Simulation summary

formula	symmetry	case	functional	result	lab value
MgBeZn$_4$S$_6$	No. 8	-	HSE06	theoretical E$_g$^dir 3.865 eV; hole effective mass (harmonic mean over directions) 0.569 m0	-
Y$_5$Ga$_3$N$_8$	No. 21	-	GGA-PBEsol	theoretical E$_g$^dir 0.940 eV	-
Sn$_6$SSe$_4$Te	No. 156	-	sX-LDA	theoretical E$_g$^dir 0.270 eV	-
CH7N7O4	Pc	-2% biaxial strain in the (001) plane	rVV10	theoretical E$_g$^dir 2.004 eV	-
Ga2BiSbO8	Immm	-	r²SCAN	theoretical E$_g$^dir 0.478 eV	-
CdGeTeO$_6$	No. 149	-	HSE12s	theoretical E$_g$^dir 4.761 eV	-
PbCdSe2	Pmc21	-	WC	theoretical E$_g$^dir 1.692 eV	-
Ba2LaBiO6	C2/m	-	HSE06	theoretical E$_g$^dir 3.649 eV	optical gap = 1.77 eV (monoclinic double perovskite, powder, diffuse reflectance)
PbCdS$_2$	No. 156	under 1 GPa	HSE06@PBE	theoretical E$_g$^dir 2.504 eV	-
Cs$_3$SO$_4$H	No. 215	-1% strain applied along the [111] axis	HSE06	theoretical E$_g$^dir 4.107 eV; hole effective mass (harmonic mean over directions) 0.564 m0; strain energy E$_s$ 0.269 meV/atom; applied uniaxial stress (σ > 0 for tension) -0.258 GPa	-
In$_2$AlGaSe$_4$	No. 1	-0.8% isotropic strain within the (010) plane	r²SCAN	theoretical E$_g$^dir 1.046 eV	-
MgCdS2	P3m1	+1% biaxial strain in the (10-10) plane	GGA-PBEsol	theoretical E$_g$^dir 1.790 eV	-
Mg$_3$ZnPb$_2$S$_4$Se$_2$	No. 1	+0.75% isotropic strain within the (001) plane	optB88-vdW	theoretical E$_g$^dir 2.152 eV	-
C$_{16}$H$_6$S$_6$	No. 15	under 1 GPa	rev-vdW-DF2	theoretical E$_g$^dir 1.662 eV	-
Sn2BiNbO6	R3	+1.5% uniaxial strain along [11-20]	LC-ωPBE	theoretical E$_g$^dir 7.970 eV	-
NaMnPO5	P-1	-	evGW@r2SCAN	theoretical E$_g$^dir 3.413 eV	-